Computed values

UCe₃Rb₃Se₈ (R3̄m) by r²SCAN+rVV10 => number of electrons in occupied 5f states per U atom 2.8, DOS-weighted average of E − E_VBM over occupied U 5f states -1.16 eV, number of electrons in occupied 4p states per Se atom 4.7, DOS-weighted average of E − E_VBM over occupied Se 4p states -2.67 eV
MnBi₂TeO₈ (C2/m) by r²SCAN+U => minimum Mn–O interatomic distance 1.88 Å, minimum Te–O interatomic distance 1.92 Å, minimum Bi–O interatomic distance 2.21 Å
AlY₅Si₂ (I4/mcm) by r2SCAN => Si–Si nearest-neighbor distance 2.79 Å, minimum Y–Si interatomic distance 2.94 Å, minimum Y–Al interatomic distance 3.23 Å
FeZr₄Si (P4/mcc) by r2SCAN => T_Curie 509 K, energy span of the magnon dispersion 356 meV
Ag₂CaO₄ (I4₁/a), Ca self-interstitial, in equilibrium with the host's decomposition products by r²SCAN with HSE06 band edges (remark: further charges may be stable) => defect formation energy at the valence band maximum (q = +2) 1.09 eV
NiCuAgF₆ (P3̄1c) by r²SCAN+U shifted to the HSE06 gap => α_dir(589 nm) 0.00 per μm, theoretical maximum power conversion efficiency of a 0.5 μm thick solar cell from direct absorption 29.2 %
vertical PbI₂/W₀.₅Mo₀.₅Te₂ heterostructure of monolayers by HSE06 with a spin-orbit shift => computed energy gap of W0.5Mo0.5Te2 1.286 eV, computed energy gap of PbI₂ 2.450 eV
CaLa2Ru (R3m) by r2SCAN => total DOS at the Fermi energy 0.58 per eV per atom, unenhanced Sommerfeld coefficient γ 5.44 mJ/(mol K²)
NiIrGe2 (Pmc21) by r2SCAN => magnitude of the Ir quadrupole coupling constant 267 MHz, position of the highest-frequency peak in the iridium NQR spectrum 147 MHz
RuZrCaO₆ (P3̄1c) by r2SCAN => spin wave stiffness D 324 meV Å², exchange stiffness parameter 2.2 pJ/m
Ga₃IrBa (P1̄), iridium-193 Mössbauer spectra by r2SCAN => electric quadrupole splitting at the iridium nucleus 2.53 mm/s, EFG tensor eigenvalue V_zz for Ir 16.2 ×10²¹ V/m², η_Q(Ir) 0.29
MgTi2O2(PO4)2 (P21/c), electrons by HSE06 + spin-orbit coupling (remark: The electrons are so heavy that they may hop rather than move in bands, which the calculation assumes) => S at carrier concentration 1e+18 cm⁻³ and T = 900 K -814 μV K⁻¹, S at carrier concentration 1e+19 cm⁻³ and T = 900 K -615 μV K⁻¹, S at carrier concentration 1e+20 cm⁻³ and T = 900 K -417 μV K⁻¹, S at carrier concentration 1e+21 cm⁻³ and T = 900 K -221 μV K⁻¹
SnMnS₂ (R3̄m) by r²SCAN + spin-orbit coupling => m_orb(Mn) for M ∥ c 0.002 μ_B, m_L(Mn) with spins along the a direction 0.002 μ_B
InPt₂PdBa₈ (P2/m) by r2SCAN => η_Q(Pd) 0.04, EFG tensor eigenvalue V_zz for Pt -8.67 ×10²¹ V/m², η_Q(Pt) 0.07
amorphous Hf–O (33.3 at.% Hf and 66.7 at.% O), substitutional Cr on the Hf site by HSE06 (remark: this method failed its lab check; a learned potential made the glass) => SD of the (+2/0) level above E_V over sites 0.23 eV
Sn₅Se₇ (C2/m), p-type conduction by r²SCAN + spin-orbit coupling (remark: The undoped crystal's own electrons and holes change the coefficient by 10 μV/K or more up to 10²⁰ per cm³ at 300 K, up to 10²¹ at 600 K and up to 10²¹ at 900 K, and the second set's often at heavier doping and lower temperature too. Those values, of which some even have their sign reversed, hang on the overlap, and on giving electrons and holes the same relaxation time. r2SCAN can close a real gap. HSE06 gives these bands no gap) => S at carrier concentration 1e+18 cm⁻³ and T = 900 K 3 μV K⁻¹, S at carrier concentration 1e+19 cm⁻³ and T = 900 K 4 μV K⁻¹
MgCa₂O₃ (P3̄m1), substitutional Eu on the Ca site, under the most favorable growth conditions for the defect by r²SCAN with HSE06 band edges => formation energy with the Fermi level at midgap 0.31 eV
CuCa₂Sr (P4/mmm) by r2SCAN => ħω_p 2.87 eV, square root of the mean-square Fermi velocity 4.88 ×10⁵ m/s, figure of merit ρ_0λ 32.3 ×10⁻¹⁶ Ω m², smallest principal plasma frequency 1.93 eV, ω_p,max 3.23 eV, figure of merit ρλ along the optimal transport axis 26.5 ×10⁻¹⁶ Ω m²
PbAuCe (P6₃/mmc) by r2SCAN => EFG tensor eigenvalue V_zz for Au 21.5 ×10²¹ V/m², η_Q(Au) 0.02, magnitude of the Au quadrupole coupling constant 284 MHz, position of the highest-frequency peak in the gold NQR spectrum 142 MHz
Sr2Si2O5(OH)2·H2O (Fdd2), at 300 K by r2SCAN => percent 4-phonon contribution to τ⁻¹ of heat-carrying phonons 22
kagome iron monostannide (P6/mmm) by r²SCAN + spin-orbit coupling => m_orb(Fe) for M ∥ c 0.070 μ_B, m_L(Fe) with spins along the a direction 0.069 μ_B
Mo₂NdTlO₈ (P4/nnc), T = 300 K by r2SCAN => percent 4-phonon contribution to τ⁻¹ of heat-carrying phonons 15
Ba4Hf3O10 (I4/mmm), V on Hf's site, site 4e at 0 0 0.14, in the growth that favours it most by r²SCAN with HSE06 band edges => defect formation energy at the valence band maximum (q = +1) -1.77 eV, defect formation energy at the valence band maximum (q = 0) 0.56 eV, defect formation energy at the valence band maximum (q = -1) 3.83 eV, defect formation energy at the valence band maximum (q = -2) 7.99 eV
dolomite CaMg(CO3)2 (R-3), Co on Mg's site, in the growth that favours it most by r²SCAN with HSE06 band edges => formation energy with the Fermi level at midgap 0.03 eV